## octafluorocyclobutane adsorbed on bare Mo(110), intact molecule, surface coverage 0.89 nm^-2
r²SCAN+rVV10 results
adsorption-induced deformation energy of the surface: 0.00 eV
adsorbate distortion energy: 0.01 eV
ΔE<sub>int</sub> of the deformed adsorbate and slab: -0.42 eV
nonlocal dispersion contribution to the adsorption energy: -0.35 eV

## CF<sub>3</sub> adsorbate on the (101) surface of α-cristobalite SiO<sub>2</sub> bearing 2.4 Me3SiO– and 2.4 OH groups per nm², intact molecule, surface coverage 0.61 nm^-2
r²SCAN+rVV10 results
remark: one of several forms of this termination; at best metastable, as a reacted form is lower in r2SCAN+rVV10
adsorption-induced deformation energy of the surface: 0.01 eV
adsorbate distortion energy: 0.00 eV
ΔE<sub>int</sub> of the deformed adsorbate and slab: -0.33 eV
nonlocal dispersion contribution to the adsorption energy: -0.24 eV
ΔZPE_ads: 0.02 eV
ω<sub>max</sub> of the adsorbate (harmonic): 1221 1/cm

## EtOH adsorbed on bare wurtzite ZnO(10-10), intact molecule, surface coverage 0.75 nm^-2
r²SCAN+rVV10 results
adsorption-induced deformation energy of the surface: 0.27 eV
adsorbate distortion energy: 0.14 eV
ΔE<sub>int</sub> of the deformed adsorbate and slab: -1.98 eV
nonlocal dispersion contribution to the adsorption energy: -0.26 eV

## Sn(NMe2)4 adsorbed on amorphous Si3N4 with 4.3 NH2 and 4.3 NH per nm², intact molecule, surface coverage 0.86 nm^-2
r²SCAN+rVV10 results
remark: partly dissociated, with a bond stretched by over 18%; one small patch, and a learned potential made the glass; the surface is metastable, as it has a lower form; a bond of the surface opens
adsorption-induced deformation energy of the surface: 2.58 eV
adsorbate distortion energy: 1.50 eV
ΔE<sub>int</sub> of the deformed adsorbate and slab: -5.74 eV
nonlocal dispersion contribution to the adsorption energy: -0.85 eV

## adsorbed MoF<sub>6</sub> on hydroxylated bixbyite-type Y<sub>2</sub>O<sub>3</sub>(111), 3.1 bridging OH/nm², intact molecule, surface coverage 0.52 nm^-2
r²SCAN+rVV10 results
remark: a bond of the surface opens
adsorption-induced deformation energy of the surface: 5.78 eV
adsorbate distortion energy: 4.92 eV
ΔE<sub>int</sub> of the deformed adsorbate and slab: -14.69 eV
nonlocal dispersion contribution to the adsorption energy: -0.38 eV

## Ru(EtCp)2 adsorbed on fluorinated monoclinic HfO2(-111), with 18.3 F per nm², intact molecule, surface coverage 0.76 nm^-2
r²SCAN+rVV10 results
remark: the surface is metastable, as it has a lower form; a bond of the surface opens
adsorption-induced deformation energy of the surface: 0.12 eV
adsorbate distortion energy: 0.02 eV
ΔE<sub>int</sub> of the deformed adsorbate and slab: -0.90 eV
nonlocal dispersion contribution to the adsorption energy: -0.55 eV

## MeNH2 adsorbed on Si(100)-(2×1), with one Cl on each dimer atom, coverage 0.85 per nm², intact
r²SCAN+rVV10 results
adsorption-induced deformation energy of the surface: 1.57 eV
adsorbate distortion energy: 0.05 eV
ΔE<sub>int</sub> of the deformed adsorbate and slab: -2.02 eV
nonlocal dispersion contribution to the adsorption energy: -0.29 eV

## TiCl<sub>4</sub> adsorbed on bare rutile-phase SnO<sub>2</sub>(110), intact molecule, surface coverage 0.78 nm^-2
r²SCAN+rVV10 results
remark: partly dissociated, with a bond stretched by over 18%; at best metastable, as a reacted form is lower in r2SCAN+rVV10
adsorption-induced deformation energy of the surface: 2.15 eV
adsorbate distortion energy: 4.36 eV
ΔE<sub>int</sub> of the deformed adsorbate and slab: -8.63 eV
nonlocal dispersion contribution to the adsorption energy: -0.60 eV
ΔZPE_ads: 0.03 eV
ω<sub>max</sub> of the adsorbate (harmonic): 424 1/cm